Computed values

At the r2SCAN level, BaBeAsH (space group P4/nmm) shows an energy separation between the two highest valence bands of 0.00 eV. According to r2SCAN, Hf2ZrNi4Bi4 (space group I-42m) has an energy separation between the two highest valence bands of 0.00 eV. According to r2SCAN, Na3ReO5 (space group P3_121) has an energy separation between the two highest valence bands of 0.00 eV. According to r2SCAN, BaCa2(AsO4)2 (space group R-3) has an energy separation between the two highest valence bands of 0.00 eV. According to r²SCAN+rVV10, Tl3Nd2DyS6 (space group C2/m) has an energy separation between the two highest valence bands of 1.06 eV. According to r2SCAN, Na3WO3N (space group Pmn21) has an energy separation between the two highest valence bands of 0.00 eV. At the r²SCAN+rVV10 level, RbTlMgCl4 (space group P2_1/m) shows an energy separation between the two highest valence bands of 0.00 eV. At the r²SCAN+rVV10 level, RbNa2Tl3Cl6 (space group C2/m) shows an energy separation between the two highest valence bands of 0.26 eV. At the r2SCAN level, seligmannite PbCuAsS3 shows an energy separation between the two highest valence bands of 0.15 eV. At the r2SCAN level, Na4Zr5O12 (space group P-3m1) shows an energy separation between the two highest valence bands of 0.16 eV. According to r²SCAN+rVV10, NaBa2YTe4 (space group P2/m) has an energy separation between the two highest valence bands of 0.00 eV. According to r²SCAN+rVV10, Cs3RbZn2Cl8 (space group P-3m1) has an energy separation between the two highest valence bands of 0.00 eV.